When an O atom (bonded to 1 In, 1 Ga and 1 Zn; 3.50 Å from the defect) at an O vacancy (charge 0; the missing O was bonded to 1 In, 2 Ga and 1 Zn; nearest metals In at 1.6 Å, Ga at 1.6 Å, Ga at 2.7 Å, Zn at 3.1 Å and Ga at 3.2 Å) in amorphous indium gallium zinc oxide with an atomic ratio of In:Ga:Zn = 3:2:1 is calculated with r²SCAN (remark: such values missed their lab check; a learned potential made the glass; the structure isn't a minimum in HSE06; the sign means little, as η is near 1), the nuclear quadrupole coupling constant C_Q of ¹⁷O is -4.30 MHz and the electric field gradient asymmetry parameter is 0.99.
We ran LAK on r2SCAN geometries on an O atom (bonded to 2 In and 2 Zn; to 2 In and 1 Zn without the defect; 2.75 Å from the defect) at interstitial H (charge -1; as a hydroxyl; nearest metals Zn at 2.4 Å, Zn at 2.4 Å, Zn at 2.4 Å, Zn at 2.4 Å and In at 2.5 Å) in amorphous In-Zn oxide (In:Zn = 1:2) (remark: such values missed their lab check; a learned potential made the glass; it may ionize in a larger cell; metals trap two of the electrons, and in HSE06 such forms are almost never as stable as charge +1) and found that its nuclear quadrupole coupling constant C_Q of ¹⁷O is 2.24 MHz.
We ran HSE06 on r2SCAN geometries on an O atom (bonded to 2 In and 2 Zn; 3.89 Å from the defect) at an O vacancy with one H 3.3 Å away (charge -1; as H on metal; the missing O was bonded to 2 In and 2 Zn; the metals nearest to the vacant site are In at 1.6 Å, Zn at 1.8 Å, Zn at 2.0 Å, Zn at 2.3 Å and Zn at 3.6 Å) in amorphous indium gallium zinc oxide with an atomic ratio of In:Ga:Zn = 5:1:6 (remark: such values missed their lab check; a learned potential made the glass; it may ionize in a larger cell; metals trap two of the electrons, and in HSE06 such forms are almost never as stable as charge +1) and found that its nuclear quadrupole coupling constant C_Q of ¹⁷O is -2.27 MHz.
When an O atom (bonded to 3 In and 1 Zn; 3.87 Å from the defect) at an O vacancy holding one H (charge -1; as H on metal; the missing O was bonded to 4 In; nearest metals In at 2.0 Å, In at 2.2 Å, In at 2.3 Å, In at 2.6 Å and Zn at 3.5 Å) in a-In-Zn-O (cation ratio In:Zn = 2:1) is calculated with LAK on r2SCAN geometries (remark: such values missed their lab check; a learned potential made the glass; it may ionize in a larger cell; metals trap two of the electrons, and in HSE06 such forms are almost never as stable as charge +1; the sign means little, as η is near 1), the nuclear quadrupole coupling constant C_Q of ¹⁷O is -2.99 MHz.
We ran HSE06 on r2SCAN geometries on an O atom (bonded to 1 In and 2 Ga; 2.89 Å from the defect) at an O vacancy holding one H (charge -1; as H on metal; the missing O was bonded to 3 Ga; nearest metals Ga at 1.8 Å, Ga at 1.8 Å, Ga at 2.0 Å, Ga at 3.3 Å and Ga at 3.6 Å) in a-In-Ga-O (cation ratio In:Ga = 1:5) (remark: such values missed their lab check; a learned potential made the glass; metals trap two of the electrons, and in HSE06 such forms are almost never as stable as charge +1) and found that its nuclear quadrupole coupling constant C_Q of ¹⁷O is 4.68 MHz.
We ran LAK on r2SCAN geometries on an O atom (bonded to 4 In; 3.26 Å from the defect) at interstitial H (charge -1; as H on metal; nearest metals In at 1.8 Å, In at 2.1 Å, In at 3.1 Å, Ga at 3.3 Å and Ga at 3.3 Å) in a-In-Ga-O (cation ratio In:Ga = 1:1) (remark: such values missed their lab check; a learned potential made the glass; usually not the lowest form at this charge; includes a lasting rearrangement of the glass) and found that its nuclear quadrupole coupling constant C_Q of ¹⁷O is 1.95 MHz.
When an O atom (bonded to 2 In, 1 Ga and 1 Zn; 3.47 Å from the defect) at interstitial H (charge -1; as H on metal; nearest metals Zn at 1.6 Å, Zn at 1.7 Å, Zn at 2.8 Å, Zn at 2.8 Å and Ga at 3.0 Å) in amorphous indium gallium zinc oxide with an atomic ratio of In:Ga:Zn = 2:1:3 is calculated with LAK on r2SCAN geometries (remark: such values missed their lab check; a learned potential made the glass; usually not the lowest form at this charge; the sign means little, as η is near 1), the nuclear quadrupole coupling constant C_Q of ¹⁷O is -1.31 MHz.
We ran r²SCAN on an O atom (bonded to 3 Ga; 2.84 Å from the defect) at interstitial H (charge +1; as a hydroxyl; nearest metals Ga at 2.4 Å, Ga at 2.5 Å, Ga at 2.9 Å, Ga at 3.1 Å and Zn at 3.3 Å) in a-Ga-Zn-O (cation ratio Ga:Zn = 5:1) (remark: such values missed their lab check; a learned potential made the glass) and found that its nuclear quadrupole coupling constant C_Q of ¹⁷O is 5.59 MHz and its electric field gradient asymmetry parameter is 0.25.
When an O atom (bonded to 3 In; 3.61 Å from the defect) at interstitial H (charge -1; as H on metal; nearest metals In at 1.7 Å, In at 2.5 Å, In at 3.1 Å, In at 3.3 Å and In at 3.4 Å) in a-In-Zn-O (cation ratio In:Zn = 5:1) is calculated with r²SCAN (remark: such values missed their lab check; a learned potential made the glass; usually not the lowest form at this charge; includes a lasting rearrangement of the glass; the sign means little, as η is near 1), the nuclear quadrupole coupling constant C_Q of ¹⁷O is 2.98 MHz and the electric field gradient asymmetry parameter is 0.92.
We ran HSE06 on r2SCAN geometries on an O atom (bonded to 2 Ga at 1.78 to 1.83 Å) in am-Ga2O3 (defect-free, quenched sample 7) (remark: such values missed their lab check; a learned potential made the glass) and found that its nuclear quadrupole coupling constant C_Q of ¹⁷O is 5.21 MHz.
We ran HSE06 on r2SCAN geometries on an O atom (bonded to 2 In and 1 Ga; 2.46 Å from the defect) at interstitial H (charge +1; as a hydroxyl; nearest metals In at 2.5 Å, In at 2.6 Å, In at 2.8 Å, In at 2.9 Å and Ga at 3.1 Å) in amorphous indium gallium zinc oxide with an atomic ratio of In:Ga:Zn = 2:3:1 (remark: such values missed their lab check; a learned potential made the glass) and found that its nuclear quadrupole coupling constant C_Q of ¹⁷O is 5.88 MHz.
We ran HSE06 on r2SCAN geometries on an O atom (bonded to 2 Ga and 1 Zn; 2.98 Å from the defect) at interstitial H (charge -1; as H on metal; nearest metals Zn at 1.8 Å, In at 2.0 Å, Zn at 2.6 Å, Ga at 2.8 Å and Ga at 2.9 Å) in amorphous indium gallium zinc oxide with an atomic ratio of In:Ga:Zn = 1:3:2 (remark: such values missed their lab check; a learned potential made the glass; usually not the lowest form at this charge) and found that its nuclear quadrupole coupling constant C_Q of ¹⁷O is 5.72 MHz.